According to EAM (force field), Cu4Co3 [R3, rhombohedral] has an elastic constant C44 of 51.42 GPa, a highest zone-centre vibration of the computed cell of 275.2 cm⁻¹, a Poisson's ratio (Hill average) of 0.300, a longitudinal speed of sound in a polycrystal of 4.867 km/s, a transverse speed of sound in a polycrystal of 2.600 km/s and an elastic Debye temperature of 383.1 K.